First-principles data

At the r²SCAN level, Pd6SiSb2 (space group P-62m) shows a D_calc of 10.21 g/cm³, an E_hull (compound itself excluded from the hull) of -4 meV/atom, a crystal binding energy relative to isolated atoms of 4.35 eV per atom and a D(E_F) of 0.44 per eV per atom.
At the r²SCAN+rVV10 level, Ir4Cd2B3 (space group Imm2) shows a D_calc of 14.56 g/cm³, an E_hull (compound itself excluded from the hull) of 21 meV/atom, a crystal binding energy relative to isolated atoms of 5.99 eV per atom and a D(E_F) of 0.25 per eV per atom.
According to r²SCAN, lutetium nickel silicide (LuNi₂Si₂) (space group I4/mmm) has a D_calc of 8.12 g/cm³, an E_hull (compound itself excluded from the hull) of -56 meV/atom, a crystal binding energy relative to isolated atoms of 5.44 eV per atom and a D(E_F) of 0.59 per eV per atom.
According to r²SCAN+rVV10, RbLuSe2 (space group P63/mmc) has a D_calc of 5.98 g/cm³, an E_hull (compound itself excluded from the hull) of -188 meV/atom and a crystal binding energy relative to isolated atoms of 4.66 eV per atom.
At the r²SCAN+rVV10 level, CaLa4N4H (space group I4/m) shows a D_calc of 6.05 g/cm³, an E_hull (compound itself excluded from the hull) of 8 meV/atom, a crystal binding energy relative to isolated atoms of 5.45 eV per atom and a D(E_F) of 0.21 per eV per atom.
At the r²SCAN level, low-temperature Al₁₁Mn₄ shows a D_calc of 4.02 g/cm³, an E_hull (compound itself excluded from the hull) of 9 meV/atom, a crystal binding energy relative to isolated atoms of 3.72 eV per atom and a D(E_F) of 0.30 per eV per atom.
At the r²SCAN+rVV10 level, intermetallic RbNa₂Bi (space group Fm3̄m) shows a D_calc of 4.50 g/cm³, an E_hull (compound itself excluded from the hull) of -5 meV/atom and a crystal binding energy relative to isolated atoms of 1.92 eV per atom.
According to r²SCAN, radium barium platinum phosphide (RaBaPt₂P₂) (space group P3̄m1) has a D_calc of 9.09 g/cm³, an E_hull (compound itself excluded from the hull) of 83 meV/atom, a crystal binding energy relative to isolated atoms of 4.71 eV per atom and a D(E_F) of 0.62 per eV per atom.
According to r²SCAN, praseodymium gallium silicide (PrGaSi) (space group I4₁md) has a D_calc of 6.14 g/cm³, an E_hull (compound itself excluded from the hull) of -15 meV/atom and a D(E_F) of 0.15 per eV per atom.
At the r²SCAN level, intermetallic Ba₂RhPt (space group P3̄m1) shows a D_calc of 7.86 g/cm³, a crystal binding energy relative to isolated atoms of 4.32 eV per atom and a D(E_F) of 0.396 per eV per atom.
According to rev-vdW-DF2, calcium mercury bromide (Ca₂HgBr₆) (space group R3̄) has a D_calc of 4.47 g/cm³ and an E_hull (compound itself excluded from the hull) of 19 meV/atom.
At the r²SCAN level, alpha-alumina shows a D_calc of 3.99 g/cm³ and a crystal binding energy relative to isolated atoms of 6.45 eV per atom. In experiments on it, the density is 3.9 g/cm³ (corundum, sapphire) and the cohesive energy is 731 kcal/mol (corundum).
At the r²SCAN level, Li2BaO2 (space group I4/mcm) shows a D_calc of 4.37 g/cm³ and a crystal binding energy relative to isolated atoms of 4.39 eV per atom.
According to r²SCAN, dysprosium cobalt ruthenium boride (DyCoRu₂B₂) (space group Cmmm) has a D_calc of 9.94 g/cm³, an E_hull (compound itself excluded from the hull) of 20 meV/atom and a D(E_F) of 0.38 per eV per atom.
At the r²SCAN level, uranium nickel carbide (U₂NiC₂) (space group I4/mmm) shows a D_calc of 12.73 g/cm³, an E_hull (compound itself excluded from the hull) of -11 meV/atom, a crystal binding energy relative to isolated atoms of 6.45 eV per atom and a D(E_F) of 0.48 per eV per atom.
At the r²SCAN+rVV10 level, Cs₃As₂Cl₉ (space group R3m) shows a D_calc of 3.51 g/cm³, an E_hull (compound itself excluded from the hull) of 10 meV/atom and a crystal binding energy relative to isolated atoms of 3.04 eV per atom.